| compound | space group | system | theory | remark | result |
|---|---|---|---|---|---|
| AlCl₃ (aluminum chloride) | C2/m, monoclinic | two-dimensional structure, 1L nanosheet | r²SCAN+D3(BJ) | doubtful | directionally averaged hole effective mass (harmonic mean) 1.912 m_0 |
| Ga₂AlPAs₂ | I-4m2, tetragonal | - | DFT (PBEsol) | - | directionally averaged hole effective mass (harmonic mean) 0.172 m_0; Hill-averaged shear modulus G_H 44.60 GPa; Hill-averaged Young's modulus 111.7 GPa; elastic stiffness c11 143.1 GPa; elastic stiffness c12 27.62 GPa |
| Sn₃SSe₅ | R3, rhombohedral | two-dimensional structure, 1L nanosheet | DFT-LDA | - | directionally averaged hole effective mass (harmonic mean) 0.377 m_0 |
| InAlO3 | Imma | - | DFT (PBEsol) | - | directionally averaged hole effective mass (harmonic mean) 1.508 m_0 |